Calculations on Sc2NiPd (Fm-3m, no. 225) with PET-OMAD-S (machine-learned potential) yield a volume of 16.4 Å³ per atom.

With DFT (r2SCAN), we obtain for CuAl3 (I4/mmm, no. 139) a volume of 14.7 Å³ per atom.